Crystal, Symmetry, Case, Functional, Remark, Isotropic ¹⁷O hyperfine coupling a [MHz], Axial ¹⁷O hyperfine coupling b (A∥ = a + 2b) [MHz], Quadrupole coupling eQVzz/h of ¹⁷O [MHz], Net spin on the atom (in its Voronoi cell) [electrons]
alpha-alumina, "R-3c, No. 167", "calcium dopant on an aluminum site next to a zirconium dopant on an aluminum site, charge +1, spin 1/2, about C1 symmetry, nucleus: O with 4 Al at 1.86 to 1.98 Å, 2.61 Å from the atom with the most spin", DD-PBE0 on HSE06 geometries, -, -3.27, -3.72, 2.24, 0.019
m-zirconia, -, "carbon dopant on an oxygen site next to a titanium dopant on a zirconium site, charge +1, spin 1/2, on the O site with 3 Zr at a mean 2.09 Å, about C1 symmetry, nucleus: O with 2 Zr at 2.01 to 2.03 Å and 1 Ti at 2.28 Å, 2.61 Å from the atom with the most spin", DD-PBE0 on HSE06 geometries, this charge is never the stable one, -9.60, -4.87, -0.50, 0.036
monoclinic HfO2, P21/c, "Mg on Hf's site next to interstitial Li, charge 0, spin 1/2, about C1 symmetry, nucleus: O with 3 Hf at 2.03 to 2.15 Å, 2.83 Å from the atom with the most spin", PBEsol on HSE06 geometries, this charge is never the stable one, -3.83, -9.36, -1.01, 0.059
beta-Ga2O3, C2/m, "Au on Ga's site, charge -1, spin 1/2, on the Ga site with 6 O at a mean 2.00 Å, about C1 symmetry, nucleus: O with 2 Ga at 1.81 to 1.91 Å and 1 Au at 2.15 Å, 2.15 Å from the atom with the most spin", PBEsol on HSE06 geometries, -, -62.6, -21.0, 5.36, 0.133
HfZrO4 (HZO), "Pc, No. 7", "lanthanum dopant on a zirconium site next to a nitrogen dopant on an oxygen site, polar orthorhombic phase, Hf and Zr in alternate (001) planes, charge +1, spin 1/2, on the O site with 2 Hf and 2 Zr at a mean 2.19 Å, about C1 symmetry, nucleus: O with 2 Zr at 2.12 to 2.27 Å and 2 Hf at 2.13 to 2.36 Å, 2.67 Å from the atom with the most spin", PBEsol on HSE06 geometries, -, -2.51, -2.79, -1.13, 0.017